First-principles data

We ran DFT-HSE06 on In5AlAs2P2Sb2 [Pm] (remark: doubtful: it includes the strain energy of another functional's geometry) and found that its energy of mixing from In5AlP4Sb2 and In5AlAs4Sb2 in the Pm structure is 2.184 meV/atom.